r2SCAN+U run on MgMo₂O₄ in #227 finished: density = 5.49 g/cm³, energy above competing phases = -4 meV/atom
DFT (r2SCAN) run on Os₆RuW in #187 finished: density = 20.89 g/cm³, energy above competing phases = 2 meV/atom, cohesive energy = 7.91 eV/atom, states at Fermi level = 0.67 per eV per atom
r2SCAN+rVV10 run on LuNa₂O₂ in #164 finished: density = 5.04 g/cm³, energy above competing phases = 44 meV/atom, cohesive energy = 4.96 eV/atom, states at Fermi level = 0.08 per eV per atom
DFT-PBEsol run on O₁₆Pb₂Se₇ in #1 finished: density = 4.70 g/cm³, energy above competing phases = 28 meV/atom
r2SCAN+rVV10 run on C₂H₄B₇N₇ in #6 finished: density = 2.04 g/cm³, energy above competing phases = 11 meV/atom, cohesive energy = 6.16 eV/atom
DFT (r2SCAN) run on Al2S3 in I41/amd finished: density = 2.68 g/cm³, energy above competing phases = -67 meV/atom, cohesive energy = 4.45 eV/atom [measured: Al2S3 (P61): cohesive energy 4.59 eV per atom (heats of formation); Al2S3 (wurtzite): density 2550 kg/m³]
r2SCAN+rVV10 run on Ga₄GeN₅ in #82 finished: density = 6.06 g/cm³, energy above competing phases = 178 meV/atom, cohesive energy = 4.45 eV/atom, states at Fermi level = 0.16 per eV per atom
r2SCAN+rVV10 run on F₃RhSn₃ in #167 finished: density = 6.54 g/cm³, energy above competing phases = 32 meV/atom, cohesive energy = 4.37 eV/atom